Simulation summary

With PBE+D3(BJ), we obtain for a neutral missing Te atom (next to 3 Ti) in Ta1 Te4 Ti1 in P3̄m1, trigonal (24-atom supercell) a density of states within about 0.4 eV of the Fermi level of 0.696 states/eV per atom.
With optB86b-vdW, we obtain for an ultrathin sheet of S1 Se1 Ta1 in P6₃mc, hexagonal (1 layer thick) (remark: doubtful) a work function of 5.62 eV.
With SCAN, we obtain for NbWS3Se in Pmm2 (remark: doubtful: it includes the strain energy of another functional's geometry) a formation energy of -0.95 eV/atom.
With DFT (PBEsol), we obtain for a neutral H interstitial in calcite-type InBO3 in R-3c (40-atom cell, from the pure elements) (remark: doubtful: it includes the strain energy of another functional's geometry) a formation energy of 1.39 eV.
Calculations on the (11-20) surface of Ge5Si2C in P3m1 (9.4 Å film) with DFT (PBE) yield an ionization energy of 4.53 eV.
With DFT (PBEsol), we obtain for the (11-20) surface of YAlO3 in R-3c (10.5 Å film) an ionization energy of 6.59 eV.
With r2SCAN meta-GGA, we obtain for the (010) surface of In4AlAs5 in Cm (8.6 Å film) an ionization energy of 5.26 eV.
Calculations on neutral Y on the Sc site in YScO₃ (yttrium scandate) in R3c, rhombohedral (30-atom cell, chemical potentials of the pure elements) with DFT-LDA (remark: doubtful: it includes the strain energy of another functional's geometry) yield a formation energy of 0.24 eV.
Calculations on the (001) surface of ScHf4N5 in I4/m (9.0 Å film) with DFT (PBE) yield a surface energy of 1.47 J/m2.
With r2SCAN meta-GGA, we obtain for a neutral missing Li atom (next to 8 Li) in Li3 Pb1 in Fm3̄m, cubic (32-atom supercell) a mean outward shift of the defect site's first shell of neighbours of -0.139 Å and a largest shift of a host atom of 0.139 Å.
Calculations on the (11-20) surface of InGa2AlAs4 in R3m (4.1 Å film) with PET-OMAD-S (machine-learned potential) yield a surface energy of 0.54 J/m2.
Calculations on In-site Zn (next to 1 As and 3 P) in As1 Ga1 In1 P1 in Cm, monoclinic (1 out of 9) with DFT (PBE) yield a lattice constant a of 13.63 Å, a lattice constant b of 4.085 Å, a lattice constant c of 11.71 Å, a mean distance from the doped site to its 4 nearest neighbours of 2.411 Å and a change in volume per atom of -1.611 %.
With HSE06@PBE, we obtain for a Cd2 Hg1 S2 Se1(112̄0) slab in P3m1, trigonal (6.4-Å-thick slab) an ionization energy of 6.34 eV.
With DFT (PBE), we obtain for N substituting for C in In2CTe in R3m (1 in 7) a substitution energy of -0.94 eV.
With DFT (PBEsol), we obtain for a neutral missing N atom (site 3 of 6) in In1 N2 Sc1 in Cm, monoclinic (36-atom cell, chemical potentials of the pure elements) a formation energy of 2.42 eV.
With DFT (PBEsol), we obtain for Al1 Mo1 Ti2 in Fm3̄m, cubic a formation energy of -0.32 eV/atom.
With RPBE, we obtain for hcp strontium in P6₃/mmc, hexagonal (remark: doubtful) a density of states within about 0.4 eV of the Fermi level of 1.409 states/eV per atom.
Calculations on Cr substituting for Fe in ScFeGe in P31m (1 in 9) with DFT (PBE) yield a substitution energy of 0.28 eV.
Calculations on S-site Sb in Cs2 Na2 S1 Te1 in P4mm, tetragonal (1 out of 4) with PBE+D3 (remark: doubtful: it includes the strain energy of another functional's geometry) yield a substitution energy of 2.96 eV.
With DFT (PBEsol), we obtain for SnSi3 in Cm a lattice constant a of 6.986 Å, a lattice constant b of 4.033 Å, a lattice constant c of 7.018 Å, a density of 3.614 g/cm³, a mean distance to the nearest neighbour of 2.410 Å and a mean distance from Sn to its 4 nearest neighbours of 2.543 Å.
With MACE-MPA-0 (machine-learned potential), we obtain for a fluorite-type cobalt disilicide(111) slab in Fm3̄m, cubic (18.3-Å-thick slab) a surface energy of 1.51 J/m2.
Calculations on SeS (selenium monosulfide) in P4/mmm, tetragonal with DFT-LDA yield a density of states within about 0.4 eV of the Fermi level of 0.488 states/eV per atom.
Calculations on As3 Li4 P1 Zn4 in P4̄3m, cubic with DFT-LDA yield a density of 4.761 g/cm³, a mean distance to the nearest neighbour of 2.466 Å, a lattice constant a of 5.750 Å, a mean distance from P to its 8 nearest neighbours of 2.457 Å and a mean distance from As to its 8 nearest neighbours of 2.501 Å.
With DFT (PBE), we obtain for Al1 In1 O6 Sc2 in R3, rhombohedral a mean electron effective mass of 0.50 m_e.